[r²SCAN] K₂CdSiS₃Te (space group Cm, #8), lattice fixed to that of Ag₂CdSiS₃Te: lowest Γ-point phonon frequency excluding acoustic modes (imaginary reported as negative) = -40.30 cm-1
[PBEsol] ordered Sn₀.₁Ge₀.₃Si₀.₆ (space group Imm2, #44), +3% equibiaxial strain in (100), other strain components zero: lowest Γ-point phonon frequency excluding acoustic modes (imaginary reported as negative) = 55.58 cm-1
[LDA] Si5Ge (space group P3m1): lowest Γ-point phonon frequency excluding acoustic modes (imaginary reported as negative) = 86.69 cm-1
[SevenNet-l3i5 (machine-learned potential)] SrOs2O6 (space group P-31m), +1.5% biaxial strain in the (0001) plane: lowest Γ-point phonon frequency excluding acoustic modes (imaginary reported as negative) = 99.91 cm-1
[WC] NbMo₅ intermetallic (space group Cmmm, #65): lowest Γ-point phonon frequency excluding acoustic modes (imaginary reported as negative) = 163.4 cm-1
[PBEsol] TiCoZn intermetallic (space group Cmcm, #63), lattice fixed to that of ZrCoZn: lowest Γ-point phonon frequency excluding acoustic modes (imaginary reported as negative) = 94.79 cm-1
[HSE06] Ag₅In intermetallic (space group P6̄2m, #189): lowest Γ-point phonon frequency excluding acoustic modes (imaginary reported as negative) = 65.06 cm-1
[PBEsol] Ba₂LaRuO₆ (barium lanthanum ruthenium oxide) (space group P1̄, #2) (remark: not the ground state): lowest Γ-point phonon frequency excluding acoustic modes (imaginary reported as negative) = 53.09 cm-1
[HSE06] Ta₂AuMg intermetallic (space group P4/mmm, #123): lowest Γ-point phonon frequency excluding acoustic modes (imaginary reported as negative) = 91.15 cm-1
[PBEsol] Ca₃Cd₂Cu₂As₄ (calcium cadmium copper arsenide) (space group P3̄m1, #164), -2.25% equibiaxial strain in (112̄0), other strain components zero: lowest Γ-point phonon frequency excluding acoustic modes (imaginary reported as negative) = 51.74 cm-1
[r²SCAN] Ba₄BiSb₃O₁₀ (space group P1, #1): lowest Γ-point phonon frequency excluding acoustic modes (imaginary reported as negative) = 37.70 cm-1, relative permittivity εr (electronic contribution, averaged over directions) = 4.561, direction-averaged n(0) = 2.136
[r²SCAN] Cd₂MgS₂Se (space group Imm2, #44): lowest Γ-point phonon frequency excluding acoustic modes (imaginary reported as negative) = 53.28 cm-1, average κL at 300 K = 7.984 W/(m·K), average κL at 300 K (isotopically pure) = 8.231 W/(m·K)
[PBEsol] Ba₂Mg₂SeS₃ (space group Pmm2, #25), [001] axis strained uniaxially by +2%: lowest Γ-point phonon frequency excluding acoustic modes (imaginary reported as negative) = 46.85 cm-1, relative permittivity εr (electronic contribution, averaged over directions) = 5.366, direction-averaged n(0) = 2.317
[r²SCAN] Ta₄Nb₄MnFe intermetallic (space group Cmmm, #65), +2.4% uniaxial deformation along [010], cell otherwise fixed: lowest Γ-point phonon frequency excluding acoustic modes (imaginary reported as negative) = 77.23 cm-1
[PBEsol] Hf3ZrSn2 (space group P-4m2), -1.5% biaxial strain in the (001) plane: lowest Γ-point phonon frequency excluding acoustic modes (imaginary reported as negative) = 65.07 cm-1
[rVV10] TiSSe (space group P3m1, #156): lowest Γ-point phonon frequency excluding acoustic modes (imaginary reported as negative) = 25.53 cm-1
[rVV10] InAl₂Se₃ (indium aluminum selenide) (space group C2/m, #12), lattice fixed to that of InAl₂Te₃: lowest Γ-point phonon frequency excluding acoustic modes (imaginary reported as negative) = 42.12 cm-1
[PBEsol] Cd₂ZnSe₂Te (space group I4̄m2, #119): lowest Γ-point phonon frequency excluding acoustic modes (imaginary reported as negative) = 34.40 cm-1
[r²SCAN] Sr₂HgO₂Cl₂ (space group C2/m, #12), +1% equibiaxial strain in (001), other strain components zero: lowest Γ-point phonon frequency excluding acoustic modes (imaginary reported as negative) = 25.13 cm-1, relative permittivity εr (electronic contribution, averaged over directions) = 3.286, direction-averaged n(0) = 1.813
[PBEsol] chalcopyrite CdGeAs₂, applied [001]–[110] shear of +1.2%: lowest Γ-point phonon frequency excluding acoustic modes (imaginary reported as negative) = 41.39 cm-1
[PET-MAD-S 1.6 (machine-learned potential)] ZrRuAl2 (space group F-43m): lowest Γ-point phonon frequency excluding acoustic modes (imaginary reported as negative) = 137.9 cm-1
[HSE12] Cu₂ZrP₂ (copper zirconium phosphide) (space group P3̄m1, #164): lowest Γ-point phonon frequency excluding acoustic modes (imaginary reported as negative) = 112.2 cm-1
[SevenNet-0 (machine-learned potential)] KLaTl₂I₆ (potassium lanthanum thallium iodide) (space group R3, #146): lowest Γ-point phonon frequency excluding acoustic modes (imaginary reported as negative) = 20.19 cm-1
[r²SCAN] LaScIn2O6 (space group R-3), -1.6% uniaxial strain along [11-20]: lowest Γ-point phonon frequency excluding acoustic modes (imaginary reported as negative) = 103.5 cm-1, relative permittivity εr (electronic contribution, averaged over directions) = 3.873, direction-averaged n(0) = 1.968